Calculated properties

Ga-Zn-O in the amorphous phase (Ga:Zn at. ratio 2:1), Ga atom (bonded to 4 O at 1.82 to 1.88 Å) (the highest in coupling of 4 such), non-defective cell, melt-quench realization 3 by LAK on r2SCAN geometries (remark: such values missed their lab check; a learned potential made the glass) → gallium-71 quadrupolar coupling C_Q 18.8 MHz
wurtzite GaN with Li on 2.08% of the cation sites and Si on 4.17% of the cation sites, stress-free, one quasi-random Ga45Si2LiN48 cell, lowest unconstrained path found for polarization reversal in 48 formula units by HSE06 on r2SCAN+rVV10 geometries (remark: not checked against measurements) → activation barrier for ferroelectric switching 106.6 meV per formula unit
Si adatom on Re(0001) by transition-state theory on PBEsol with r2SCAN+rVV10's prefactor (remark: the same calculation in r2SCAN+rVV10 missed its lab check on barriers) → surface-diffusion hop rate per path, lowest-barrier direction, 25 °C 6.9e+08 s⁻¹, surface-diffusion hop rate per path, lowest-barrier direction, 100 °C 3.9e+09 s⁻¹, surface-diffusion hop rate per path, lowest-barrier direction, 250 °C 2.9e+10 s⁻¹, surface-diffusion hop rate per path, lowest-barrier direction, 400 °C 8.7e+10 s⁻¹
non-crystalline In–Ga–Zn oxide with [In]:[Ga]:[Zn] = 5:1:3, In atom (with a share of the trapped electrons; neighbours O at 2.15, 2.17, 2.26 and 2.60 Å; nearest metal Zn at 2.61 Å; 3.01 Å from the defect) at interstitial H (charge -1; as a hydroxyl; nearest metals Zn at 2.4 Å, Zn at 2.5 Å, In at 2.7 Å, In at 3.0 Å and Zn at 3.1 Å) by LAK on r2SCAN geometries (remark: such values missed their lab check, which had only other elements; a learned potential made the glass; it may ionize in a larger cell; metals trap two of the electrons, and in HSE06 such forms are almost never as stable as charge +1) → nuclear quadrupole interaction constant C_Q(¹¹⁵In) -296 MHz, quadrupolar asymmetry 0.36